| formula | case | functional | remark | result |
|---|---|---|---|---|
| F-covered Ag(100) at a coverage of 12.0 F atoms/nm², starting from the clean surface | reaction HF(g) → F(surface) + 1/2 H2(g), 1.33 nm² cell | rev-vdW-DF2//r2SCAN+rVV10 | r2SCAN+rVV10 missed its lab check; a rebuilt layer, which a real surface needn't reach | average reaction energy from zero to this coverage 0.36 eV |
| a-InGaZnO4 model prepared by cooling at 3 K/ps | O atom (bonded to 2 In, 1 Ga and 1 Zn; 3.35 Å from the defect) at an O vacancy holding one H (charge -1; as H on metal; the missing O was bonded to 1 In, 1 Ga and 2 Zn; nearest metals Zn at 1.3 Å, Ga at 1.9 Å, Zn at 1.9 Å, In at 2.6 Å and Ga at 3.2 Å) | r2SCAN | such values missed their lab check; a learned potential made the glass; it may ionize in a larger cell; metals trap two of the electrons, and in HSE06 such forms are almost never as stable as charge +1 | nuclear quadrupole coupling constant C_Q of ¹⁷O 5.24 MHz; quadrupolar asymmetry parameter ηQ 0.59 |